Formula & Space group & System & Functional & Magnetization M [μ_B/atom] \\
\hline
RuCuF$_6$ & P-31c & on the lattice of RuAgF6 & r2SCAN+D3(BJ) & 0.38 \\